Relaxed structures from a DFT study of Fe on Si's site at the C core of the basal 30° Shockley partial in SiC (P63mc)

They can include metastable forms and reference structures, such as a clean host or a free molecule. Learned potentials proposed many of the starting structures, and made any amorphous part.

The defect in the dipole's cell (C448FeSi447, net moment 4 μB), relaxed in r2SCAN:
896
Lattice="19.1785 -20.1684 -0.681 18.2296 20.1684 0.7312 0 0 12.3107" pbc="T T T"
Si 20.818 -2.2 0.133
C 15.398 -0.337 0.082
Fe 11.883 0.301 0.085
C 17.269 -17.957 0.192
Si 20.833 -17.331 0.195
C 20.885 -15.441 0.249
C 20.898 -5.354 0.242
Si 19.107 -4.73 0.23
C 19.054 -2.835 0.159
C 24.433 -2.799 0.184
Si 15.495 -2.225 0.196
Si 26.209 -2.136 0.196
C 15.552 -15.435 0.286
Si 19.112 -14.809 0.26
C 19.14 -12.914 0.291
C 24.498 -12.922 0.313
Si 15.585 -12.29 0.326
Si 20.924 -12.289 0.291
C 15.593 -10.406 0.326
C 20.932 -10.398 0.303
Si 17.37 -9.774 0.303
Si 22.713 -9.761 0.323
C 17.364 -7.882 0.286
C 22.707 -7.86 0.317
Si 15.585 -7.265 0.301
Si 20.919 -7.244 0.284
C 15.566 -5.381 0.275
Si 13.787 -4.762 0.317
Si 24.474 -4.695 0.278
C 13.749 -2.874 0.287
C 13.805 -12.905 0.365
C 10.257 -10.392 0.429
C 26.286 -10.399 0.383
Si 12.037 -9.777 0.378
Si 28.07 -9.765 0.449
C 12.034 -7.895 0.36
Si 10.255 -7.288 0.422
Si 26.285 -7.209 0.391
C 10.253 -5.416 0.428
C 26.281 -5.298 0.358
Si 10.276 -2.324 0.364
C 28.067 -7.854 0.475
Si 8.486 -4.783 0.502
Si 29.896 -4.698 0.543
C 8.497 -2.897 0.543
C 31.674 -5.35 0.596
C 29.941 -2.801 0.603
Si 8.646 0.276 0.608
C 3.222 -2.843 0.668
Si 5 -2.219 0.654
Si 31.754 -2.192 0.689
C 5.074 -0.324 0.752
C 31.88 -0.297 0.837
Si 3.324 0.314 0.779
Si 35.421 0.321 0.838
Si 30.142 0.344 0.91
C 3.423 2.205 0.873
Si 7.04 2.799 0.936
C 8.836 2.132 0.982
C 30.202 2.242 1.025
Si 33.739 2.845 0.961
C 7.083 4.694 0.993
Si 5.297 5.344 0.964
Si 7.108 7.867 1.039
Si 28.48 2.971 1.142
Si 10.689 5.301 1.114
Si 32.017 5.373 1.07
C 10.687 7.215 1.12
C 12.488 4.678 1.245
C 28.49 4.827 1.163
Si 26.709 5.42 1.24
C 26.708 7.298 1.232
Si 12.47 7.853 1.201
Si 28.487 7.904 1.174
C 12.464 9.754 1.213
Si 24.927 10.4 1.229
C 24.93 12.282 1.226
Si 12.473 12.923 1.247
C 24.997 2.253 1.315
Si 12.503 2.769 1.337
C 23.181 4.753 1.321
Si 16.074 5.346 1.321
Si 21.403 5.372 1.34
C 16.051 7.244 1.279
C 21.383 7.265 1.308
Si 17.827 7.875 1.301
Si 23.153 7.897 1.284
C 17.818 9.764 1.291
C 23.15 9.777 1.266
Si 14.248 10.389 1.259
Si 19.596 10.399 1.292
C 14.254 12.291 1.281
C 19.604 12.292 1.3
Si 17.828 12.915 1.308
Si 23.16 12.91 1.272
C 17.854 14.805 1.34
C 23.176 14.793 1.304
Si 16.082 15.438 1.338
Si 21.412 15.432 1.339
Si 25.073 0.353 1.436
C 14.324 2.174 1.41
C 19.704 2.215 1.425
Si 17.914 2.834 1.422
Si 23.222 2.865 1.37
C 17.863 4.724 1.354
C 16.133 17.334 1.4
Si 17.923 17.964 1.418
C 23.343 -0.297 1.525
Si 19.806 0.319 1.533
C 18.003 19.859 1.496
C 18.059 -0.324 1.573
Si 14.438 0.276 1.588
C 19.93 -17.959 1.72
Si 18.166 -17.329 1.739
C 16.397 -2.852 1.736
C 21.731 -2.823 1.695
Si 18.152 -2.213 1.687
Si 23.502 -2.181 1.688
C 18.214 -15.44 1.793
Si 16.445 -14.806 1.824
Si 21.79 -14.813 1.797
C 21.817 -12.915 1.828
Si 18.251 -12.291 1.835
C 18.26 -10.403 1.84
Si 20.039 -9.768 1.838
C 14.697 -7.886 1.85
C 20.032 -7.873 1.825
Si 18.249 -7.255 1.818
C 18.228 -5.367 1.782
C 23.583 -5.334 1.819
Si 16.444 -4.744 1.796
Si 21.783 -4.718 1.775
C 27.208 -2.72 1.815
Si 12.845 -2.273 1.837
C 12.678 -0.434 1.772
C 16.471 -12.914 1.855
Si 12.924 -12.277 1.915
Si 23.604 -12.291 1.85
C 12.928 -10.4 1.909
C 23.609 -10.394 1.868
Si 14.703 -9.775 1.869
Si 25.393 -9.757 1.913
C 25.388 -7.846 1.919
Si 12.916 -7.272 1.888
Si 23.598 -7.229 1.861
C 12.899 -5.387 1.875
Si 27.192 -4.653 1.903
Si 9.364 -9.776 1.977
C 9.363 -7.899 1.966
Si 7.591 -7.275 2.025
Si 28.966 -7.223 2.032
C 7.601 -5.398 2.049
Si 11.117 -4.771 1.955
C 11.073 -2.851 1.971
C 28.976 -5.317 2.05
Si 5.841 -4.748 2.108
Si 7.669 -2.254 2.124
Si 29.052 -2.159 2.143
Si 32.582 -4.722 2.159
C 5.88 -2.853 2.167
C 32.633 -2.825 2.227
Si 2.349 -2.208 2.218
C 7.826 -0.36 2.203
Si 34.432 -2.201 2.266
C 2.42 -0.313 2.295
Si 0.667 0.319 2.317
Si 6.022 0.292 2.282
Si 27.636 0.55 2.347
C 34.521 -0.306 2.366
Si 32.763 0.329 2.402
C 6.121 2.179 2.444
Si 4.34 2.823 2.43
C 29.274 -0.293 2.455
C 32.845 2.219 2.496
C 4.391 4.716 2.487
Si 9.778 2.727 2.614
Si 31.092 2.861 2.566
C 9.788 4.646 2.62
C 31.125 4.749 2.615
Si 7.997 5.313 2.556
C 8.006 7.225 2.582
Si 9.791 7.852 2.649
C 27.619 2.369 2.705
Si 29.369 5.418 2.695
C 29.376 7.295 2.705
C 9.786 9.757 2.677
Si 11.569 10.393 2.743
Si 25.851 2.918 2.824
C 25.827 4.791 2.798
Si 13.39 5.323 2.79
Si 24.053 5.397 2.844
C 13.372 7.227 2.754
C 18.72 7.254 2.847
C 24.042 7.282 2.82
Si 15.152 7.863 2.806
Si 20.493 7.884 2.844
Si 25.817 7.903 2.778
C 15.143 9.757 2.804
C 20.486 9.77 2.829
C 25.815 9.777 2.76
Si 16.925 10.393 2.827
Si 22.262 10.403 2.81
C 11.57 12.301 2.77
C 16.932 12.29 2.842
C 22.269 12.291 2.813
Si 15.153 12.915 2.829
Si 20.496 12.915 2.84
C 11.6 2.121 2.888
C 22.355 2.23 2.929
Si 15.229 2.814 2.94
Si 20.575 2.847 2.95
C 15.186 4.706 2.859
C 20.526 4.736 2.891
Si 18.743 5.359 2.886
C 15.179 14.808 2.862
C 20.518 14.802 2.872
Si 18.75 15.436 2.888
C 18.797 17.33 2.946
C 26.055 -0.247 2.989
Si 22.446 0.335 3.045
C 17.031 2.202 2.969
C 15.402 -0.343 3.131
C 20.7 -0.312 3.091
Si 17.147 0.306 3.084
C 19.052 -2.836 3.24
Si 20.816 -2.199 3.213
C 17.269 -17.957 3.269
Si 20.834 -17.332 3.271
C 20.886 -15.442 3.326
Si 19.112 -14.809 3.337
C 20.897 -5.354 3.322
Si 19.106 -4.73 3.309
C 24.449 -2.787 3.261
Si 15.495 -2.232 3.264
Si 26.237 -2.117 3.28
Si 11.789 0.234 3.305
C 15.552 -15.435 3.363
C 13.806 -12.905 3.443
C 19.14 -12.914 3.369
C 24.498 -12.922 3.39
Si 15.585 -12.29 3.402
Si 20.924 -12.289 3.369
C 15.593 -10.406 3.401
C 20.932 -10.398 3.38
Si 17.37 -9.775 3.38
Si 22.713 -9.762 3.401
C 12.034 -7.897 3.438
C 17.365 -7.884 3.362
C 22.706 -7.862 3.395
Si 15.586 -7.268 3.379
Si 20.919 -7.245 3.362
C 15.569 -5.386 3.351
C 26.284 -5.298 3.434
Si 13.79 -4.776 3.397
Si 24.48 -4.689 3.355
C 13.754 -2.897 3.357
C 10.256 -10.391 3.508
C 26.287 -10.401 3.46
Si 12.037 -9.778 3.455
Si 28.07 -9.766 3.526
Si 10.254 -7.291 3.492
Si 26.285 -7.21 3.468
C 10.249 -5.421 3.502
C 28.067 -7.854 3.552
Si 8.478 -4.791 3.591
Si 29.894 -4.699 3.625
Si 10.232 -2.323 3.612
C 31.673 -5.35 3.674
C 8.476 -2.917 3.653
C 3.223 -2.843 3.739
C 29.937 -2.803 3.693
Si 5.002 -2.22 3.723
Si 31.749 -2.187 3.774
C 5.082 -0.324 3.796
Si 3.328 0.313 3.836
Si 8.596 0.264 3.849
C 31.861 -0.293 3.933
Si 35.423 0.321 3.916
C 3.426 2.203 3.948
Si 30.102 0.352 4.005
Si 7.034 2.806 4.022
Si 33.739 2.845 4.038
Si 5.297 5.346 4.042
C 8.81 2.14 4.083
C 30.205 2.24 4.109
C 7.08 4.697 4.073
Si 32.018 5.373 4.147
Si 7.109 7.863 4.116
C 10.216 -0.512 4.173
Si 28.474 2.927 4.229
C 28.485 4.802 4.245
Si 10.697 5.297 4.191
C 10.688 7.212 4.196
C 12.499 4.684 4.321
Si 26.711 5.415 4.319
C 26.709 7.295 4.31
Si 12.471 7.851 4.278
Si 28.486 7.905 4.252
C 12.464 9.753 4.29
C 23.15 9.777 4.344
Si 14.248 10.389 4.336
Si 24.927 10.4 4.306
C 24.931 12.283 4.303
Si 12.473 12.923 4.324
Si 23.16 12.91 4.347
C 24.997 2.262 4.389
Si 12.534 2.789 4.415
Si 23.223 2.866 4.445
C 17.862 4.723 4.431
C 23.181 4.754 4.398
Si 16.072 5.344 4.398
Si 21.403 5.373 4.417
C 16.05 7.242 4.356
C 21.383 7.265 4.385
Si 17.826 7.874 4.379
Si 23.153 7.897 4.361
C 17.817 9.764 4.368
Si 19.596 10.398 4.37
C 14.253 12.29 4.358
C 19.604 12.292 4.378
Si 17.828 12.914 4.386
C 17.854 14.804 4.418
C 23.177 14.794 4.376
Si 16.082 15.438 4.416
Si 21.412 15.432 4.414
Si 25.113 0.37 4.496
C 14.354 2.185 4.488
C 19.701 2.214 4.503
Si 17.911 2.832 4.5
C 16.134 17.333 4.478
Si 17.924 17.964 4.496
C 23.364 -0.288 4.585
Si 19.797 0.319 4.612
C 18.004 19.859 4.575
C 18.041 -0.322 4.652
Si 14.535 0.291 4.661
C 19.933 -17.96 4.797
Si 18.166 -17.33 4.817
C 16.388 -2.847 4.815
C 21.736 -2.82 4.769
Si 18.146 -2.211 4.765
Si 23.507 -2.173 4.761
C 12.849 -0.375 4.767
C 18.215 -15.44 4.871
Si 16.445 -14.807 4.902
Si 21.787 -14.81 4.875
C 16.47 -12.914 4.933
C 21.816 -12.913 4.906
Si 18.251 -12.291 4.913
Si 23.605 -12.292 4.928
C 18.26 -10.403 4.919
C 23.609 -10.395 4.946
Si 14.708 -9.78 4.947
Si 20.038 -9.768 4.916
C 14.707 -7.898 4.927
C 20.031 -7.873 4.903
Si 18.248 -7.255 4.896
Si 23.598 -7.229 4.936
C 18.225 -5.367 4.86
C 23.584 -5.334 4.893
Si 16.44 -4.742 4.875
Si 21.785 -4.716 4.852
C 27.199 -2.73 4.896
Si 12.879 -2.27 4.893
Si 12.924 -12.276 4.992
C 12.929 -10.399 4.987
Si 25.393 -9.758 4.99
C 9.365 -7.892 5.046
C 25.389 -7.846 4.996
Si 12.931 -7.293 4.967
C 12.929 -5.428 4.954
Si 11.157 -4.842 5.027
Si 27.189 -4.657 4.981
C 11.17 -3.013 5.034
Si 9.366 -9.772 5.056
Si 7.589 -7.278 5.105
Si 28.965 -7.224 5.11
C 7.592 -5.405 5.131
C 28.974 -5.321 5.129
Si 5.83 -4.755 5.187
Si 32.584 -4.723 5.236
C 5.846 -2.868 5.247
Si 7.604 -2.25 5.206
Si 29.023 -2.147 5.222
C 32.638 -2.828 5.303
Si 2.356 -2.208 5.295
Si 34.435 -2.201 5.343
C 7.614 -0.356 5.301
C 2.439 -0.313 5.372
C 34.528 -0.307 5.441
Si 0.675 0.318 5.394
Si 5.929 0.306 5.372
C 29.162 -0.262 5.516
Si 32.774 0.33 5.471
C 6.099 2.191 5.524
Si 4.332 2.834 5.509
C 32.848 2.22 5.573
Si 31.096 2.863 5.64
C 4.386 4.722 5.564
Si 8.001 5.313 5.633
Si 9.799 2.742 5.683
C 9.795 4.654 5.697
C 31.126 4.751 5.692
C 8.007 7.224 5.66
Si 9.792 7.851 5.727
C 27.59 2.373 5.778
Si 29.371 5.42 5.764
C 13.372 7.228 5.833
C 29.377 7.296 5.779
C 9.786 9.757 5.754
C 25.816 9.779 5.838
Si 11.569 10.393 5.82
C 11.57 12.301 5.848
C 10.244 -0.517 5.906
C 11.635 2.152 5.948
Si 25.836 2.929 5.899
C 15.187 4.711 5.941
C 25.821 4.798 5.877
Si 13.391 5.324 5.871
Si 24.05 5.4 5.921
C 18.72 7.254 5.924
C 24.041 7.285 5.898
Si 15.152 7.863 5.883
Si 20.493 7.884 5.922
Si 25.817 7.904 5.854
C 15.143 9.757 5.881
C 20.486 9.771 5.907
Si 16.925 10.393 5.905
Si 22.263 10.403 5.888
C 16.932 12.29 5.919
C 22.27 12.293 5.891
Si 15.153 12.914 5.907
Si 20.497 12.916 5.918
C 15.18 14.807 5.939
C 20.52 14.803 5.949
C 25.948 -0.284 6.046
C 22.359 2.23 6.005
Si 15.233 2.82 6.024
Si 20.577 2.847 6.026
C 20.527 4.735 5.968
Si 18.744 5.359 5.963
Si 18.752 15.437 5.966
C 18.8 17.331 6.024
Si 22.458 0.336 6.112
Si 27.59 0.554 6.141
C 17.034 2.204 6.053
C 15.397 -0.334 6.24
C 20.71 -0.312 6.162
Si 11.869 0.263 6.207
Si 17.147 0.309 6.184
C 17.269 -17.958 6.347
C 19.055 -2.835 6.314
C 24.433 -2.799 6.34
Si 20.819 -2.199 6.288
Si 20.833 -17.332 6.35
C 15.551 -15.436 6.441
C 20.885 -15.442 6.404
Si 19.112 -14.809 6.415
C 19.14 -12.914 6.446
Si 20.924 -12.289 6.447
C 17.363 -7.881 6.441
Si 20.919 -7.244 6.439
C 15.565 -5.379 6.431
C 20.899 -5.354 6.398
Si 19.107 -4.73 6.386
Si 24.474 -4.695 6.433
C 13.746 -2.868 6.442
Si 15.495 -2.222 6.352
Si 26.209 -2.136 6.351
C 13.805 -12.905 6.521
C 24.5 -12.924 6.468
Si 15.584 -12.29 6.481
C 15.593 -10.406 6.482
C 20.932 -10.398 6.458
C 26.287 -10.401 6.537
Si 12.036 -9.777 6.534
Si 17.369 -9.774 6.459
Si 22.713 -9.761 6.478
C 12.033 -7.897 6.517
C 22.707 -7.86 6.472
Si 15.584 -7.264 6.457
Si 26.285 -7.21 6.546
C 26.281 -5.298 6.513
Si 13.784 -4.76 6.474
Si 10.253 -2.318 6.504
C 10.257 -10.392 6.586
Si 28.07 -9.766 6.603
C 28.067 -7.854 6.63
Si 10.254 -7.287 6.579
C 10.251 -5.414 6.586
Si 8.481 -4.784 6.657
Si 29.896 -4.698 6.698
C 8.489 -2.905 6.698
C 31.674 -5.35 6.751
C 3.222 -2.844 6.824
C 29.941 -2.801 6.758
Si 5.001 -2.22 6.81
Si 31.754 -2.192 6.845
Si 8.669 0.25 6.751
C 5.076 -0.326 6.908
Si 3.326 0.314 6.935
C 31.88 -0.297 6.992
Si 35.421 0.321 6.993
C 3.424 2.204 7.028
Si 30.142 0.344 7.065
C 8.845 2.118 7.141
Si 7.048 2.791 7.091
Si 33.739 2.845 7.117
C 7.087 4.688 7.149
Si 5.301 5.341 7.118
C 30.202 2.242 7.181
Si 32.017 5.373 7.225
Si 7.11 7.863 7.193
Si 28.479 2.971 7.297
C 28.49 4.827 7.319
Si 10.696 5.3 7.272
C 10.688 7.215 7.275
Si 28.487 7.903 7.329
C 12.495 4.685 7.405
Si 26.709 5.42 7.396
C 16.052 7.246 7.434
C 26.707 7.297 7.388
Si 12.472 7.855 7.355
Si 23.153 7.897 7.439
C 12.464 9.755 7.367
C 17.818 9.765 7.446
C 23.149 9.777 7.422
Si 14.249 10.39 7.414
Si 19.597 10.399 7.447
Si 24.927 10.4 7.385
C 14.254 12.291 7.436
C 24.93 12.282 7.383
Si 12.473 12.923 7.402
Si 23.16 12.909 7.428
C 24.997 2.253 7.47
Si 12.523 2.785 7.499
Si 23.222 2.865 7.526
C 17.864 4.726 7.509
C 23.181 4.753 7.476
Si 16.076 5.349 7.477
Si 21.403 5.372 7.496
C 21.383 7.265 7.463
Si 17.827 7.875 7.456
C 19.604 12.293 7.455
Si 17.828 12.915 7.463
C 17.854 14.805 7.495
C 23.176 14.793 7.46
Si 16.082 15.438 7.494
Si 21.412 15.432 7.494
Si 25.073 0.353 7.591
C 14.339 2.189 7.571
C 19.706 2.216 7.58
Si 17.917 2.836 7.578
C 16.134 17.334 7.555
Si 17.924 17.964 7.573
C 18.066 -0.323 7.725
C 23.343 -0.297 7.68
Si 19.81 0.32 7.687
C 18.003 19.859 7.651
C 21.731 -2.822 7.85
Si 18.153 -2.211 7.841
Si 23.502 -2.181 7.844
C 12.661 -0.351 7.847
Si 14.454 0.296 7.753
C 19.93 -17.959 7.875
Si 18.166 -17.329 7.894
C 18.214 -15.44 7.949
C 18.228 -5.366 7.937
Si 21.783 -4.717 7.931
C 16.398 -2.849 7.889
Si 16.445 -14.806 7.98
Si 21.79 -14.814 7.952
C 16.471 -12.914 8.011
C 21.817 -12.915 7.983
Si 18.251 -12.291 7.99
Si 23.604 -12.291 8.004
C 18.26 -10.403 7.996
C 23.609 -10.394 8.023
Si 14.703 -9.774 8.024
Si 20.039 -9.768 7.994
C 14.695 -7.883 8.005
C 20.032 -7.872 7.98
Si 12.914 -7.269 8.043
Si 18.249 -7.254 7.973
Si 23.598 -7.229 8.016
C 12.895 -5.383 8.028
C 23.583 -5.333 7.974
Si 16.444 -4.742 7.951
C 27.208 -2.72 7.971
Si 12.834 -2.232 7.973
Si 12.924 -12.277 8.071
C 12.928 -10.4 8.064
Si 9.364 -9.775 8.133
Si 25.393 -9.757 8.067
C 9.363 -7.898 8.123
C 25.388 -7.845 8.074
Si 11.117 -4.757 8.108
Si 27.192 -4.653 8.058
C 11.071 -2.827 8.12
Si 7.591 -7.275 8.182
Si 28.966 -7.222 8.187
C 7.601 -5.398 8.207
C 28.976 -5.317 8.205
Si 5.841 -4.748 8.265
Si 32.582 -4.722 8.314
C 5.881 -2.853 8.324
Si 7.67 -2.256 8.279
Si 29.052 -2.159 8.299
C 32.633 -2.825 8.383
Si 2.35 -2.208 8.373
Si 34.432 -2.201 8.422
C 7.834 -0.363 8.358
Si 6.028 0.29 8.436
C 2.421 -0.313 8.451
C 34.521 -0.306 8.521
Si 0.667 0.319 8.472
Si 27.635 0.55 8.502
C 29.274 -0.293 8.61
Si 32.762 0.329 8.557
C 6.122 2.178 8.598
Si 4.341 2.822 8.583
C 4.391 4.715 8.641
C 32.845 2.219 8.651
Si 31.092 2.861 8.722
Si 7.997 5.314 8.711
C 8.005 7.226 8.738
Si 9.778 2.733 8.767
C 9.788 4.651 8.775
C 31.124 4.749 8.77
Si 9.791 7.854 8.804
C 9.786 9.759 8.831
C 27.619 2.369 8.86
Si 13.395 5.336 8.943
Si 29.369 5.418 8.85
C 13.375 7.236 8.908
C 29.376 7.295 8.86
Si 25.817 7.903 8.933
C 25.815 9.778 8.916
Si 11.569 10.394 8.898
C 11.57 12.302 8.925
C 11.602 2.136 9.037
Si 25.851 2.918 8.98
C 15.189 4.715 9.015
C 20.526 4.736 9.047
C 25.826 4.791 8.953
Si 18.744 5.36 9.042
Si 24.053 5.397 8.999
C 18.72 7.255 9.003
C 24.042 7.282 8.976
Si 15.154 7.867 8.961
Si 20.493 7.884 9
C 15.144 9.76 8.959
C 20.486 9.771 8.984
Si 16.926 10.394 8.982
Si 22.262 10.403 8.966
C 16.933 12.291 8.997
C 22.269 12.292 8.969
Si 15.153 12.915 8.985
Si 20.496 12.915 8.996
C 15.179 14.808 9.017
C 20.518 14.802 9.027
Si 18.75 15.436 9.044
C 26.055 -0.247 9.145
C 17.038 2.206 9.126
C 22.356 2.23 9.084
Si 15.237 2.824 9.099
Si 20.575 2.847 9.106
C 18.797 17.33 9.102
C 20.701 -0.311 9.247
Si 17.159 0.31 9.237
Si 22.446 0.335 9.2
C 15.422 -0.335 9.276
C 17.269 -17.957 9.424
Si 20.834 -17.332 9.426
C 19.053 -2.835 9.395
C 24.449 -2.786 9.416
Si 15.496 -2.223 9.415
Si 20.816 -2.199 9.368
Si 26.237 -2.117 9.435
C 15.552 -15.435 9.518
C 20.886 -15.442 9.481
Si 19.112 -14.809 9.492
C 19.14 -12.914 9.524
C 24.496 -12.919 9.545
Si 20.924 -12.289 9.524
C 20.932 -10.398 9.535
Si 17.37 -9.774 9.535
C 17.364 -7.882 9.517
Si 15.585 -7.264 9.534
Si 20.919 -7.244 9.518
C 15.566 -5.38 9.504
C 20.897 -5.354 9.477
Si 13.787 -4.762 9.544
Si 19.106 -4.73 9.464
Si 24.48 -4.688 9.51
C 13.749 -2.876 9.494
Si 11.81 0.26 9.461
C 13.806 -12.905 9.598
Si 15.585 -12.29 9.557
C 15.593 -10.406 9.557
C 26.286 -10.398 9.614
Si 12.037 -9.776 9.61
Si 22.713 -9.762 9.556
C 12.034 -7.894 9.593
C 22.706 -7.861 9.55
Si 10.255 -7.286 9.646
Si 26.285 -7.209 9.623
C 26.283 -5.298 9.589
C 10.256 -10.39 9.663
Si 28.07 -9.765 9.681
C 28.067 -7.853 9.708
C 10.251 -5.413 9.656
Si 8.481 -4.786 9.746
C 31.673 -5.35 9.829
Si 29.894 -4.699 9.78
C 8.482 -2.909 9.81
C 29.937 -2.803 9.848
Si 10.24 -2.31 9.771
C 3.223 -2.843 9.895
Si 5.003 -2.22 9.879
Si 31.749 -2.187 9.929
C 5.085 -0.324 9.951
Si 3.329 0.313 9.991
Si 8.597 0.278 10.003
C 31.861 -0.293 10.088
Si 35.423 0.321 10.071
C 3.426 2.203 10.103
Si 30.102 0.352 10.16
C 8.803 2.153 10.233
Si 7.029 2.812 10.173
Si 33.739 2.845 10.194
C 7.075 4.703 10.227
Si 5.295 5.348 10.196
C 10.226 -0.487 10.35
C 30.204 2.24 10.265
Si 10.694 5.307 10.345
Si 32.018 5.373 10.302
Si 7.107 7.867 10.27
Si 28.474 2.927 10.384
C 28.485 4.802 10.4
C 10.688 7.22 10.35
Si 12.472 7.855 10.433
Si 28.487 7.906 10.407
C 12.465 9.755 10.446
C 24.997 2.262 10.544
C 12.501 4.704 10.468
Si 26.711 5.415 10.474
C 16.05 7.244 10.513
C 21.383 7.265 10.541
C 26.709 7.295 10.465
Si 17.826 7.875 10.535
Si 23.153 7.897 10.516
C 17.818 9.765 10.524
C 23.15 9.777 10.499
Si 14.249 10.39 10.492
Si 19.596 10.399 10.525
Si 24.927 10.401 10.462
C 14.254 12.291 10.514
C 19.604 12.292 10.534
C 24.93 12.284 10.459
Si 12.473 12.924 10.48
Si 17.828 12.915 10.541
Si 23.16 12.91 10.503
C 23.177 14.794 10.533
C 14.35 2.193 10.639
Si 12.524 2.813 10.557
Si 23.223 2.866 10.601
C 17.862 4.724 10.588
C 23.181 4.754 10.553
Si 16.073 5.347 10.556
Si 21.403 5.373 10.573
C 17.854 14.805 10.573
Si 16.082 15.438 10.572
Si 21.412 15.432 10.57
C 16.134 17.333 10.633
C 23.363 -0.288 10.741
Si 25.113 0.37 10.652
C 19.702 2.215 10.66
Si 17.913 2.834 10.657
Si 17.924 17.964 10.651
C 18.004 19.859 10.73
C 12.893 -0.393 10.837
C 18.044 -0.321 10.809
Si 14.549 0.296 10.806
Si 19.798 0.319 10.768
C 21.735 -2.82 10.925
Si 18.145 -2.21 10.92
Si 23.506 -2.173 10.916
C 19.933 -17.96 10.953
Si 18.167 -17.33 10.972
C 18.215 -15.44 11.026
Si 21.786 -14.809 11.03
C 18.225 -5.366 11.015
C 23.584 -5.334 11.048
Si 16.439 -4.741 11.028
Si 21.785 -4.716 11.007
C 16.387 -2.846 10.968
Si 12.886 -2.255 11.049
Si 16.445 -14.806 11.057
C 16.47 -12.913 11.089
C 21.815 -12.912 11.061
Si 12.924 -12.276 11.147
Si 18.251 -12.291 11.068
Si 23.603 -12.29 11.083
C 12.929 -10.398 11.141
C 18.26 -10.403 11.073
C 23.609 -10.394 11.102
Si 14.708 -9.779 11.102
Si 20.038 -9.768 11.071
Si 25.393 -9.756 11.145
C 14.707 -7.896 11.082
C 20.031 -7.872 11.058
Si 12.931 -7.289 11.12
Si 18.247 -7.254 11.051
Si 23.598 -7.229 11.092
C 12.93 -5.421 11.105
Si 27.189 -4.657 11.136
C 27.198 -2.73 11.052
Si 9.366 -9.771 11.211
C 9.366 -7.891 11.2
C 25.388 -7.845 11.152
Si 11.159 -4.835 11.182
C 11.176 -3.002 11.193
Si 7.59 -7.276 11.26
Si 28.965 -7.224 11.266
C 7.594 -5.401 11.286
C 28.974 -5.321 11.284
Si 5.832 -4.754 11.343
Si 32.584 -4.723 11.391
C 5.849 -2.866 11.403
Si 7.608 -2.247 11.361
Si 29.023 -2.147 11.378
C 32.638 -2.828 11.458
Si 2.356 -2.208 11.451
Si 34.435 -2.201 11.498
C 7.618 -0.351 11.456
C 2.439 -0.312 11.527
Si 0.675 0.318 11.549
Si 5.927 0.309 11.528
C 34.528 -0.307 11.596
Si 32.774 0.33 11.626
C 29.162 -0.262 11.671
C 6.097 2.194 11.678
C 32.848 2.22 11.728
Si 4.329 2.835 11.664
C 4.385 4.724 11.72
Si 9.776 2.774 11.827
Si 31.096 2.863 11.796
C 9.775 4.68 11.85
C 31.126 4.751 11.847
Si 7.991 5.327 11.788
C 8.001 7.234 11.815
C 27.59 2.373 11.933
Si 29.371 5.42 11.919
C 29.377 7.296 11.934
Si 9.789 7.853 11.882
C 9.786 9.759 11.91
C 25.821 4.798 12.032
Si 13.389 5.325 12.025
C 13.372 7.229 11.989
Si 15.152 7.864 12.04
Si 25.817 7.904 12.01
C 15.143 9.758 12.037
C 25.816 9.78 11.993
Si 11.569 10.394 11.976
Si 22.263 10.403 12.043
C 11.57 12.301 12.003
C 22.27 12.293 12.046
C 10.203 -0.508 12.05
C 11.58 2.234 12.057
Si 25.837 2.929 12.054
C 15.184 4.71 12.098
C 20.527 4.735 12.124
Si 18.744 5.36 12.119
Si 24.05 5.401 12.077
C 18.72 7.254 12.08
C 24.041 7.285 12.053
Si 20.493 7.884 12.077
C 20.486 9.771 12.062
Si 16.925 10.393 12.06
C 16.932 12.29 12.075
Si 15.153 12.915 12.062
Si 20.497 12.916 12.073
C 15.18 14.807 12.095
C 20.52 14.803 12.105
Si 18.751 15.437 12.122
C 25.948 -0.284 12.201
C 17.03 2.204 12.208
C 22.359 2.23 12.161
Si 15.227 2.817 12.177
Si 20.577 2.846 12.183
C 18.8 17.332 12.18
C 20.708 -0.312 12.32
Si 17.145 0.308 12.34
Si 22.457 0.335 12.268
Si 27.59 0.554 12.296
